delta′-NbN, ε_[0001] = +1.6%, uniaxial; DFT (LDA); computed band gap: 0.0 eV [experiment: unstrained NbN (δ, cubic, Fm-3m): band gap 0 eV (a metal, no gap)]
triclinic Na₂YCuI₅Br (space group P1, No. 1); DFT (r2SCAN) (remark: doubtful); hole mass (harmonic mean over directions): 1.340 m_e
tetragonal Pd₃Ga₂ (space group I4/mmm, No. 139); PET-OMat-S (machine-learned potential); bulk modulus: 135 GPa
TiCoCuAl (space group Pmmm); hybrid DFT (HSE06); computed band gap: 0.0 eV
D022 TaPt₃; DFT (r2SCAN); lowest optical phonon at the zone centre (negative if imaginary): 111.4 cm⁻¹
tetragonal Pt₂Si (space group I4/mmm, No. 139), +2.4% equibiaxial strain in (100); AM05; lowest optical phonon at the zone centre (negative if imaginary): 124.8 cm⁻¹
monoclinic CuCd₂InSe₄ (space group Cm, No. 8), +1% equibiaxial strain in (010); DFT (r2SCAN); lattice constant a: 15.83 Å; lattice constant b: 4.179 Å; lattice constant c: 7.365 Å; density: 5.538 g/cm³; mean distance to the nearest neighbour: 2.539 Å; shortest distance from Cd to its first shell of neighbours: 2.603 Å
monoclinic Mg₄CdZnO₆ (space group Pm, No. 6); DFT (r2SCAN); volume: 15 Å³ per atom